Simulation summary

GeNiPt$_3$Si$_3$ in Pm, +2% uniaxial strain along [001] | r2SCAN | density of states within about 0.2 eV of the Fermi level: 0.289 states/eV per atom | energy relative to the unstrained cell: 3.427 meV/atom | uniaxial stress, positive in tension: 3.607 GPa
Bi$_2$Th in P4/nmm | PBEsol | elastic constant C44: 20.56 GPa | Poisson's ratio (Hill average): 0.318 | longitudinal speed of sound in a polycrystal: 3.099 km/s | transverse speed of sound in a polycrystal: 1.600 km/s | elastic Debye temperature: 169.8 K
Hf$_4$N$_6$NbZr in P3m1, -1.5% biaxial strain in the (0001) plane | r2SCAN | strain normal to the (0001) plane: 1.335 %
C$_2$HfZr in R$\bar{3}$m | vdW-DF-cx (remark: doubtful: it includes the strain energy of another functional's geometry) | formation energy: -1.05 eV per atom
AsFeS in P2$_1$/c | PBE (remark: doubtful) | lowest optical phonon at the zone centre (negative if imaginary): 138.8 cm⁻¹ | mean electronic relative permittivity: 24.80 | long-wavelength refractive index (mean over directions): 4.980
Ge$_2$Si$_3$ in C2/m | r2SCAN | hole mass (harmonic mean over directions): 0.174 m_e
LiAu7O4 in C2/m | PBEsol | volume: 16.5 Å³ per atom
BrMn$_2$P in R3m, at 6 GPa | rev-vdW-DF2 | magnetic moment: 0.47 μB per atom
C$_2$SiSn in P3m1 | PBE | lattice constant a: 3.350 Å | lattice constant c: 16.53 Å | density: 5.298 g/cm³ | mean distance to the nearest neighbour: 1.993 Å | shortest distance from Si to its first shell of neighbours: 1.865 Å | longest distance from Si to its first shell of neighbours: 2.024 Å
SnSiO4 in P21/c, +2% uniaxial strain along [100] | TPSS | hole mass (harmonic mean over directions): 1.440 m_e | energy relative to the unstrained cell: 2.810 meV/atom | uniaxial stress, positive in tension: 4.774 GPa
Mg3CdF8 in P2/m | PBEsol | density: 3.885 g/cm³ | mean distance to the nearest neighbour: 2.006 Å | lattice constant a: 6.371 Å | lattice constant b: 6.721 Å | lattice constant c: 7.443 Å | β of the conventional cell: 115.2 °
GeO$_4$Sn in P2$_1$/c, +1% biaxial strain in the (001) plane | PBEsol | longest distance from Ge to its first shell of neighbours: 1.976 Å | strain normal to the (001) plane: -0.721 %
HfTi2VS8 in Pmmm, +2% biaxial strain in the (100) plane, other dimensions held | PBE | magnetic moment: 0.08 μB per atom
Se$_5$TaV in C2/m | LDA | density of states within about 0.4 eV of the Fermi level: 0.531 states/eV per atom
Pb5CdTe6 in C2/m, +1% uniaxial strain along [100] | PET-MAD-S 1.6 (machine-learned potential) | energy relative to the unstrained cell: 0.400 meV/atom | uniaxial stress, positive in tension: 0.379 GPa
FeO$_8$P$_2$V in P2$_1$/m | PBE+U | magnetic moment: 0.25 μB per atom